DFT results

Calculations on gaseous IrBr(CO) (name: bromo(carbonyl)iridium) with ωB97M-V//ωB97X-D3(BJ) yield a Br 4p share of the orbital emptied by vertical ionization of 69 %, a Ir 5d share of the orbital emptied by vertical ionization of 22 %, a O 2p share of the orbital emptied by vertical ionization of 4 % and a root-mean-square radius of the orbital emptied by vertical ionization of 2.0 Å.
Calculations on gaseous BBr3(PMe3) (name: tribromo(trimethylphosphine)boron) with ωB97M-V//ωB97X-D3(BJ) yield a Br 4p share of the orbital emptied by vertical ionization of 100 % and a root-mean-square radius of the orbital emptied by vertical ionization of 2.3 Å.
Calculations on gaseous RuOBr3 (name: tribromooxoruthenium) with ωB97M-V//ωB97X-D3(BJ) yield a Br 4p share of the orbital emptied by vertical ionization of 48 %, a Ru 4d share of the orbital emptied by vertical ionization of 47 %, a O 2p share of the orbital emptied by vertical ionization of 4 % and a root-mean-square radius of the orbital emptied by vertical ionization of 1.9 Å.
Calculations on gaseous AsH2Br (name: bromoarsine) with ωB97M-V//ωB97X-D3(BJ) yield a Br 4p share of the orbital emptied by vertical ionization of 57 %, a As 4p share of the orbital emptied by vertical ionization of 27 %, a As 4s share of the orbital emptied by vertical ionization of 8 %, a H 1s share of the orbital emptied by vertical ionization of 7 % and a root-mean-square radius of the orbital emptied by vertical ionization of 1.9 Å.
With ωB97M-V//ωB97X-D3(BJ), we obtain for gaseous AsBr3 (name: arsenic tribromide) a Br 4p share of the orbital emptied by vertical ionization of 68 %, a As 4p share of the orbital emptied by vertical ionization of 19 %, a As 4s share of the orbital emptied by vertical ionization of 12 % and a root-mean-square radius of the orbital emptied by vertical ionization of 2.2 Å.
Calculations on gaseous YCl2Br (name: bromodichloroyttrium) with ωB97M-V//ωB97X-D3(BJ) yield a Br 4p share of the orbital emptied by vertical ionization of 88 %, a Cl 3p share of the orbital emptied by vertical ionization of 8 % and a root-mean-square radius of the orbital emptied by vertical ionization of 1.7 Å.
Calculations on gaseous LiBr (name: lithium bromide) with ωB97M-V//ωB97X-D3(BJ) yield a Br 4p share of the orbital emptied by vertical ionization of 99 % and a root-mean-square radius of the orbital emptied by vertical ionization of 1.3 Å.
With ωB97M-V//ωB97X-D3(BJ), we obtain for gaseous SiHFClBr (name: bromochlorofluorosilane) a Br 4p share of the orbital emptied by vertical ionization of 84 %, a Cl 3p share of the orbital emptied by vertical ionization of 13 % and a root-mean-square radius of the orbital emptied by vertical ionization of 1.7 Å.